formula, space group, theory, remark, net magnetization [μ_B/atom]
Hf2 S1 Zr1, #160, r²SCAN, -, 0.0
TlSbO3, P-31c, r²SCAN, -, 0.0
Ac1 O4 P1, #180, r²SCAN, -, 0.0
RbMnTaS4, Ama2, r2SCAN+rVV10, -, 0.0
Al1 B2 Lu1 O6, #5, r²SCAN, -, 0.0
Cu1 Lu1 Mg3 S5, #44, r²SCAN, -, 0.0
Ga1 N4 P1 Sn1, #82, r²SCAN, -, 0.0
O1 Sn1 U3, #221, PBE, -, 1.1
Be1 F4 Li2, #227, r²SCAN, -, 0.0
O6 Pb2 Re1 Ti1, #12, r2SCAN+U, -, 0.0
Na2 Ni1 O2, #36, PBEsol, -, 0.0
As9 Ce2 Sn9, #166, PBE, -, 0.0
Cd1 Te1, #70, PBE, -, 0.0
O2 Se1 Y2, #164, r2SCANh, -, 0.0
B1 ErAs, -, r²SCAN, 4f moments left out, 0.0
S4 Si1 Sr2, #4, PBE, -, 0.0